First-principles data

Compound, System, Functional, Mean coordination bond length ⟨W–O(phosphoryl)⟩ [angstrom], d_avg(W=O) [angstrom], d_avg(W–OH) [angstrom], Mean tungsten–oxygen distance for inner-sphere water ligands [angstrom], no. of H-bonds donated to outer H₂O, no. of H-bonds accepted from outer H₂O
aqueous [WO2(H2PO4)2(OH)(H2O)]⁻ ion, "octahedral, singlet, ligand bound by 2 phosphoryl O, protonated at phosphoryl O ×4; ligand, in any protonation state: phosphate", B3LYP-D4/C-PCM with 12 explicit outer waters, 2.089, 1.744, 1.890, 2.396, 4, 9